Computed values

| Compound | Symmetry | Case | Functional | Remark | Result |
|---|---|---|---|---|---|
| amorphous 3:2:1 indium-gallium-zinc oxide | - | In atom (with a share of the trapped electrons; neighbours O at 2.08, 2.13, 2.16 and 2.19 Å; nearest metal In at 2.90 Å; 4.51 Å from the defect) at interstitial H (charge -1; as a hydroxyl; nearest metals Ga at 2.4 Å, In at 2.5 Å, In at 2.8 Å, In at 3.0 Å and In at 3.6 Å) | HSE06 on r²SCAN geometries | such values missed their lab check, which had only other elements; a learned potential made the glass; it may ionize in a larger cell; metals trap two of the electrons, and in HSE06 such forms are almost never as stable as charge +1 | indium-115 quadrupolar coupling C_Q 122 MHz; electric field gradient asymmetry parameter 0.47 |
| AlN(0001), with OH on three in four of the top Al atoms and H2O on the rest, after adsorbing 4.0 HF per nm² | - | 1.00 nm² cell | r²SCAN+rVV10 | a rebuilt layer, which a real surface needn't reach; the polar slab has an unscreened field; the starting surface has a lower form | shift of the vacuum level from the unmodified surface, relative to the potential deep in the slab 0.73 eV |
| a-InZnO (In:Zn = 1:2) | - | O atom (neighbours In at 2.13 Å (which has 6 O), In at 2.17 Å (5 O), In at 2.27 Å (6 O), In at 2.27 Å (6 O)), defect-free, quenched sample 3, 1 eV broadening, energy scale calibrated to ZnO's measured peak | r²SCAN with half a core hole | such values missed their lab check; a learned potential made the glass | X-ray absorption onset E_onset at the O K edge (0.25 Mb criterion) 531.13 eV; O K-edge XAS intensity-weighted average energy (IWAE, 528–548 eV) 538.35 eV; oxygen K-edge absorption peak energy (1st of 2 peaks) 533.1 eV; absorption peak position E_peak at the O K edge (peak 2 of 2) 538.5 eV |
| CoSi2 | Fm-3m | Zn migration by the interstitial mechanism | RPBE on r²SCAN geometries | not checked against measurements | activation energy for migration in three dimensions 2.52 eV; highest saddle-point energy along the Zn diffusion path relative to bulk Zn 4.12 eV |
| near-interface Si_C defect in SiO2/4H-SiC(1-100) | - | 0.2 Å into the amorphous SiO2 from interface 2, at a site bonded to 1 O + 3 Si | HISS | one site in one model; one charge is only metastable; the same calculation in HSE06 missed its lab check | thermodynamic charge-state transition energy (0/-1) measured from the valence band top of 4H-SiC 4.07 eV; thermodynamic charge-state transition energy (-1/-2) measured from the valence band top of 4H-SiC 4.52 eV |
| ScBr3_ad on the Al3Sc(111) facet terminated by both Al and Sc and already bearing CH3 at a surface density of 8.6 nm⁻² | - | 1.16 nm² cell | rev-vdW-DF2 | the layer rearranges into a higher form than its reference, and a lower one may exist | net charge of the adsorbed species by Bader analysis -0.19 e; adsorption-induced work function change 1.91 eV; highest-frequency harmonic mode of the adsorbate 324 cm⁻¹ |
| cubic GaP | - | hafnium at the gallium position (HfGa), charge -1, spin 1, about C3v symmetry, nucleus: P with 3 Ga at 2.34 Å and 1 Hf at 2.49 Å, 2.49 Å from the atom with the most spin | hybrid DFT (HSE06) | the isotropic part lacks core polarization | A_iso(³¹P) -40.6 MHz; axial hyperfine parameter b of phosphorus-31 (with A∥ = a + 2b) -0.56 MHz |
| SiH2CH3 on Si-terminated NbSi2(10-12) with 16.9 Nb atoms per nm² preadsorbed | - | 1.53 nm² cell | rev-vdW-DF2 | this method missed its lab check on clean surfaces; the surface itself rearranges; the layer rearranges into a lower form than its reference; an adsorbed state may be short-lived; the layer is metastable | formation energy E_f with respect to gaseous CH4, SiH4 and H2 -2.02 eV; change in adsorption energy relative to the clean surface (positive = weaker binding) -1.17 eV |
| reaction Si3H8* → SiH3SiHSiH3* + H* on Si-terminated IrSi(011) (axes b < a < c) precovered with 2.5 CH2CHCH2 per nm² | - | 1.57 nm² cell | r²SCAN+rVV10//rev-vdW-DF2 | the same calculation in rev-vdW-DF2 missed its lab check on clean surfaces' barriers; the layer rearranges into a higher form than its reference, and a lower one may exist; it binds differently on the clean surface; the clean surface's value is doubtful | transition-state energy relative to that on the clean surface, both referenced to the gas phase 1.07 eV |
| Si | Fd-3m | Ag_Si at the 30° Shockley partial, Burgers vector 1/6⟨112⟩, line along ⟨110⟩, glide plane (111), core structure: glide set, with its core atoms paired along the line, one defect per 15.4 Å of line | DFT (r2SCAN) | - | nearest-neighbour distance of Ag in the bulk, charge state 0 2.46 Å; Löwdin charge of Ag in the bulk, charge state 0 0.69 e; m_Hirshfeld(Ag) in the bulk, q = 0 0.48 μB; relaxation volume in the bulk, charge state 0 4.9 Å^3 |
| CoAl | Pm-3m | carbon atoms inserted at random interstitial positions, 2.8 per 100 lattice sites, begun with parallel moments | r²SCAN on PBEsol geometries | this functional tends to overestimate metals' moments | density of states at the Fermi level 0.29 states/(eV atom) |
| bare Ag(111) | - | ordered monolayer of the sulfonic acid C6H6O3S (R-SO3H → RSO3* + ½ H2, R = phenyl), 3.47 molecules per nm², 1 per cell | optB88-vdW on rev-vdW-DF2 geometries | not checked against measurements; noisy by about 0.05 eV | bare-substrate work function 4.77 eV |
| normal Si-O bond in the near-interface region of SiO2 on the polar faces of GaN | - | 1.3 Å into the amorphous SiO2 from interface 1, the Ga face, (0001), of GaN against SiO2, total charge 0, reaction: among the atoms of Si-O + HCl, a step that breaks O-H and forms O-H | r²SCAN+rVV10 | one path at one site in one model; not checked against measurements | energy difference between final and initial states, E_f − Ei -0.20 eV |
| 4H-SiC | P63mc | silicon–magnesium defect pair (SiC–MgSi), 4H polytype, charge +1, spin 1/2, on the hexagonal site of Si and the quasi-cubic site of C, about Cs symmetry, nucleus: Si with 4 C at 1.88 to 1.89 Å, 5.0 Å from the atom with the most spin, mean of 2 alike | DD-PBE0 on HSE06 geometries | this charge is never the stable one | Voronoi atomic spin population ρ 0.014 electrons |
| Ge–H bond of the SiGe model cluster Ge(SiH3)3–H oxidized by aqueous H2O2 in the presence of HF | - | 3 further explicit waters, etchant at 1 mol/L, its parts already together, one-step oxidation | ωB97M-V/SMD//B3LYP-D4 | this method missed its lab check; B3LYP-D4 and ωB97M-V disagree, so the saddle may be misplaced; probably too high, as this functional overestimates saddles with a long O-O bond; ωB97M-V's barriers for Ge and SiGe are far above those from measured etch rates | gas-phase electronic energy term in the Gibbs free energy barrier ΔG‡ at 25 °C 106.9 kJ/mol; implicit solvation term in ΔG‡ (25 °C) -0.5 kJ/mol; zero-point energy contribution to the Gibbs free energy of activation at 25 °C -9.8 kJ/mol; thermal contribution to the activation enthalpy (excluding zero-point energy) at 25 °C 2.6 kJ/mol; entropic contribution (−TΔS‡) to the Gibbs free energy of activation at 25 °C 47.2 kJ/mol |
| reaction SiH3Cl* → SiH3* + Cl* on Si-terminated C54-TiSi2(111) precovered with 3.9 (Cp) per nm² | - | 1.82 nm² cell | r²SCAN+rVV10//rev-vdW-DF2 | the same calculation in rev-vdW-DF2 missed its lab check on clean surfaces' barriers; the layer has a lower arrangement that the search missed; the surface itself rearranges; DFT didn't follow the whole path | activation barrier relative to the adsorbed reactant 1.18 eV; ETS relative to the gas-phase reactant 0.77 eV |